CoPtPdZn (space group Pmm2), +2% biaxial strain in (100), no Poisson relaxation by PBE => total DOS at the Fermi energy 0.871 states/eV per atom, average v_F 2.839 10⁵ m/s, DOS spin polarization near E_F -69.89 %, largest atomic spin magnetic moment 2.027 μ_B, elastic strain energy 12.90 meV per atom, average in-plane stress (σ_xx + σ_yy)/2 (tensile > 0) 6.966 GPa
Ti6Co3Al7 (space group Pmm2), at a pressure of 15 GPa by r2SCAN => electronic density of states near the Fermi level (within about 0.4 eV) 0.715 states/eV per atom, DOS spin polarization near E_F -0.49 %, largest atomic spin magnetic moment 0.886 μ_B
half-Heusler yttrium palladium bismuthide by BLYP => isotropic shear modulus μ (Hill approximation) 31.39 GPa, aggregate Young's modulus Y (VRH) 82.15 GPa, elastic tensor component C11 107.9 GPa, elastic tensor component C12 53.34 GPa, elastic tensor component C44 34.46 GPa, Poisson's ratio (Hill) 0.309
ordered In0.8Ga0.2Sb (space group R3m), +1% axial strain along [11-20] at fixed cross-section by PBE (remark: doubtful: the k-mesh, or the interpolation on it, may be too coarse) => electronic density of states near the Fermi level (within about 0.2 eV) 0.032 states/eV per atom
CoNi2Si6 (space group Immm), -1.5% biaxial strain in the (001) plane by PBEsol => electronic density of states near the Fermi level (within about 0.2 eV) 0.142 states/eV per atom, elastic strain energy 6.266 meV per atom, average in-plane stress (σ_xx + σ_yy)/2 (tensile > 0) -5.241 GPa
potassium tellurite (space group P-3) by PBEsol (remark: without LO-TO splitting) => ω_max(Γ) 745 cm^-1
cubic Y2O3 (space group Ia-3) by HSE06@PBE => calculated minimum direct band gap 5.823 eV; vs experimental value: band gap 5.6 eV (approximate)
ScAlO3 (space group C2/m) by MACE-MPA-0 (machine-learned potential) (remark: without LO-TO splitting) => ω_max(Γ) 742 cm^-1
LiHfZr2 (space group Pmm2), at 6 GPa by PBEsol => distance from Hf to its farthest first-shell neighbor 3.117 Å, relative volume change -7.084 %
RhCu2Al6 (space group P2/m) by PET-OMAD-S (machine-learned potential) => lowest zone-center optical phonon frequency (negative if imaginary) 81.92 cm^-1
TiTaCo6 (space group P4/mmm) by PBE => unit cell dimension a 3.624 Å, c 7.233 Å, volumetric mass density 10.18 g/cm^3, average nearest-neighbor distance 2.544 Å
HfVNb2N4 (space group Pmm2) by MACE-MPA-0 (machine-learned potential) (remark: without LO-TO splitting) => ω_max(Γ) 574 cm^-1